Computed values

formula & space group & system & method & remark & ²⁹Si a$_{iso}$ [MHz] & anisotropic ²⁹Si hyperfine constant b (A∥ = a + 2b) [MHz] \\
\hline
4H-carborundum & - & B–Be defect pair (B$_\text{Si}$–Be$_\text{Si}$), 4H polytype, charge 0, spin 1/2, on the hexagonal site of Si and the hexagonal site of Si, about C1 symmetry, nucleus: Si with 4 C at 1.87 to 1.90 Å, 1.87 Å from the atom with the most spin & r2SCAN on HSE06 geometries & the cell is far too small for this state; the isotropic part lacks core polarization & 8.39 & -0.44 \\
diamond cubic elemental silicon & Fd-3m & Au–Cr defect pair (Au$_\text{Si}$–Cr$_\text{i}$), charge -1, spin 2, about Cs symmetry, nucleus: Si with 4 Si at 2.32 to 2.44 Å and 1 Cr at 2.49 Å, 2.49 Å from the atom with the most spin, mean of 2 alike & PBEsol on HSE06 geometries & not a gapped ground state in this method; sensitive to the k-mesh; the isotropic part lacks core polarization & 5.39 & 1.52 \\